First-principles data

formula; space group; case; method; result
AlTaC2; P6_3mc; -; PBEsol; bulk modulus 165 GPa
GaAl2PAs2; I-4m2; +2% biaxial strain in the (001) plane; PBE; cell volume per atom 23.1 Å3/atom
ordered Hf0.5Ti0.5Ge; R-3m; -; PBE; "cell parameter a 3.783 Å; lattice parameter c 18.17 Å; mass density 8.220 g cm⁻³; mean nearest-neighbour distance 2.633 Å"
Sb2S3; -; sheet, -1.5% biaxial strain in its plane; optB88-vdW; electron band mass 0.21 m_0
YLuAl2O6; P21/c; -; r²SCAN; electron band mass 0.42 m_0
beta-Sn; I41/amd; -; PBEsol; "N(E) within ~0.2 eV of EF 0.469 states/eV per atom; average vF 13.01 10⁵ m/s"
TbNi2Sn2; P4/nmm; -; PBE; cell volume per atom 19.5 Å3/atom
alpha-ThSi2-type strontium disilicide; -; ε_biax = +3% in the (110) plane; PBE; "N(E) within ~0.2 eV of EF 0.332 states/eV per atom; strain energy per atom 16.03 meV atom⁻¹; average in-plane stress (tensile positive) 3.554 GPa"